[TPSS] VS2 (P-3m1): density of electronic states g(E) within roughly 0.2 eV on either side of the Fermi level = 0.694 states/eV per atom, mean magnitude of the group velocity on the Fermi surface = 3.373 10⁵ m/s
[LDA] iridium: density of electronic states g(E) within roughly 0.2 eV on either side of the Fermi level = 0.875 states/eV per atom, mean magnitude of the group velocity on the Fermi surface = 8.193 10⁵ m/s, modulus of rigidity (Hill average) = 251.5 GPa, aggregate Young's modulus Y (VRH) = 625.5 GPa, elastic stiffness coefficient c11 = 673.4 GPa, elastic stiffness coefficient c12 = 273.2 GPa [measured: shear modulus = 208.88 GPa (A1 (fcc)), Young's modulus = 538 GPa (293 K), C11 = 600 GPa (fcc, 298 K, adiabatic), C12 = 242 GPa (single crystal, 300 K)]
[r2SCAN] Sr2TiIrO6 (P4/mmm): density of electronic states g(E) within roughly 0.2 eV on either side of the Fermi level = 0.370 states/eV per atom
[PBEsol] Ni6Ge2P (P-62m): density of electronic states g(E) within roughly 0.2 eV on either side of the Fermi level = 0.226 states/eV per atom
[rSCAN] CuNiRh (I4mm): density of electronic states g(E) within roughly 0.2 eV on either side of the Fermi level = 0.937 states/eV per atom, mean magnitude of the group velocity on the Fermi surface = 3.575 10⁵ m/s, spin polarisation in the vicinity of the Fermi level = -58.29 %, largest on-site spin moment = 0.835 μB
[PBE] Zr2NbO6 (I4/mmm): density of electronic states g(E) within roughly 0.2 eV on either side of the Fermi level = 0.518 states/eV per atom
[r2SCAN] RuVSi (F-43m), on the lattice of VNiSi: density of electronic states g(E) within roughly 0.2 eV on either side of the Fermi level = 1.277 states/eV per atom, mean magnitude of the group velocity on the Fermi surface = 2.686 10⁵ m/s
[r2SCAN+rVV10] ZrSnTe4 (P-3m1), +1% biaxial strain in the (0001) plane: density of electronic states g(E) within roughly 0.2 eV on either side of the Fermi level = 0.241 states/eV per atom
[PBE] AlCu2Pt (C2/m), -1% uniaxial strain along [100]: density of electronic states g(E) within roughly 0.2 eV on either side of the Fermi level = 0.306 states/eV per atom, mean magnitude of the group velocity on the Fermi surface = 8.288 10⁵ m/s, E_strain = 0.492 meV/atom, tension-positive uniaxial stress = -1.144 GPa
[r2SCAN] La2WS6 (R-3), at 1.5 GPa (remark: doubtful): density of electronic states g(E) within roughly 0.2 eV on either side of the Fermi level = 0.111 states/eV per atom
[PBE] CuIn (P4/mmm): density of electronic states g(E) within roughly 0.2 eV on either side of the Fermi level = 0.354 states/eV per atom, elastic stiffness coefficient c11 = 74.73 GPa, elastic stiffness coefficient c12 = 77.62 GPa, elastic stiffness coefficient c13 = 68.41 GPa, elastic stiffness coefficient c33 = 85.78 GPa, elastic stiffness coefficient c44 = -7.75 GPa
[PBEsol+D3] ordered Ge0.25Sn0.75O (Pmm2), at 4.5 GPa: density of electronic states g(E) within roughly 0.2 eV on either side of the Fermi level = 0.069 states/eV per atom
[PBE] diamond cubic elemental tin, -1.6% uniaxial strain along [001]: density of electronic states g(E) within roughly 0.2 eV on either side of the Fermi level = 0.085 states/eV per atom
[PBE] NiPt2Co (Cmmm): density of electronic states g(E) within roughly 0.2 eV on either side of the Fermi level = 1.277 states/eV per atom, mean magnitude of the group velocity on the Fermi surface = 2.951 10⁵ m/s, spin polarisation in the vicinity of the Fermi level = -65.70 %, largest on-site spin moment = 1.947 μB
[optB88-vdW] AlB2-type titanium diboride: density of electronic states g(E) within roughly 0.2 eV on either side of the Fermi level = 0.132 states/eV per atom
[r2SCAN] VPbGe2 (P-4m2), on the lattice of PbSiGe2: density of electronic states g(E) within roughly 0.2 eV on either side of the Fermi level = 0.598 states/eV per atom, mean magnitude of the group velocity on the Fermi surface = 2.723 10⁵ m/s, spin polarisation in the vicinity of the Fermi level = 64.88 %, largest on-site spin moment = 1.217 μB
[SCAN] ReSSe (P-3m1): density of electronic states g(E) within roughly 0.2 eV on either side of the Fermi level = 0.589 states/eV per atom
[r2SCAN] Cu5Nb2Ti3 (P3m1), at 10 GPa (remark: doubtful: the average over energy may be far from the value at the Fermi level itself, and can even change the other way): density of electronic states g(E) within roughly 0.2 eV on either side of the Fermi level = 0.858 states/eV per atom
[r2SCAN] NiCoGe2 (Pmn2_1): density of electronic states g(E) within roughly 0.2 eV on either side of the Fermi level = 0.343 states/eV per atom
[PBEsol] Co7Rh (C2/m), +1% uniaxial strain along [001]: density of electronic states g(E) within roughly 0.2 eV on either side of the Fermi level = 1.238 states/eV per atom, spin polarisation in the vicinity of the Fermi level = -59.82 %, largest on-site spin moment = 1.735 μB, E_strain = 1.015 meV/atom, tension-positive uniaxial stress = 2.974 GPa
[PBE] CuRuTaTi (F-43m), -0.8% biaxial strain in the (001) plane: density of electronic states g(E) within roughly 0.2 eV on either side of the Fermi level = 0.808 states/eV per atom, mean magnitude of the group velocity on the Fermi surface = 2.624 10⁵ m/s, E_strain = 0.277 meV/atom, average in-plane normal stress (+ tensile, − compressive) = -0.241 GPa
[r2SCAN+rVV10] Sc2AlBi3 (P-6m2): density of electronic states g(E) within roughly 0.2 eV on either side of the Fermi level = 0.283 states/eV per atom
[r2SCAN] dicalcium cuprate (Immm), +1.2% shear strain between [001] and [100]: density of electronic states g(E) within roughly 0.2 eV on either side of the Fermi level = 0.115 states/eV per atom, E_strain = 0.278 meV/atom, shear stress component = 0.594 GPa
[LDA] ordered Ta0.5Nb0.5C (P-6m2), at 5 GPa, started as P-6m2: density of electronic states g(E) within roughly 0.2 eV on either side of the Fermi level = 0.428 states/eV per atom, mean magnitude of the group velocity on the Fermi surface = 6.163 10⁵ m/s
[PBE] ReMo2S3Se3, isolated sheet, +2% biaxial strain in its plane: density of electronic states g(E) within roughly 0.2 eV on either side of the Fermi level = 0.412 states/eV per atom, E_strain = 7.672 meV/atom, average in-plane stress σ2D (+ tensile, − compressive) = 2.062 N/m
[PBEsol] LiBa2SbO4 (P4/mmm): density of electronic states g(E) within roughly 0.2 eV on either side of the Fermi level = 0.436 states/eV per atom
[PBE] WZrK2O6 (P4/mmm), -2.4% biaxial strain in the (100) plane, other dimensions held: density of electronic states g(E) within roughly 0.2 eV on either side of the Fermi level = 0.110 states/eV per atom, E_strain = 20.16 meV/atom, average in-plane normal stress (+ tensile, − compressive) = -10.72 GPa
[SCAN] Al5Cu2Ni3 (P4/mmm), -3% uniaxial strain along [110] (remark: doubtful: the k-mesh, or the interpolation on it, may be too coarse): density of electronic states g(E) within roughly 0.2 eV on either side of the Fermi level = 0.264 states/eV per atom
[PBE] In2AgCoBa (I4mm): density of electronic states g(E) within roughly 0.2 eV on either side of the Fermi level = 0.950 states/eV per atom, spin polarisation in the vicinity of the Fermi level = -28.23 %
[LDA] HfMoS4, isolated sheet, on the lattice of MoReS4: density of electronic states g(E) within roughly 0.2 eV on either side of the Fermi level = 0.474 states/eV per atom
[PBE] LaCd4Ba (F-43m), +1.5% uniaxial strain along [001]: density of electronic states g(E) within roughly 0.2 eV on either side of the Fermi level = 0.695 states/eV per atom
[TPSS] HfTaN2 (P-6m2): density of electronic states g(E) within roughly 0.2 eV on either side of the Fermi level = 0.329 states/eV per atom, mean magnitude of the group velocity on the Fermi surface = 4.891 10⁵ m/s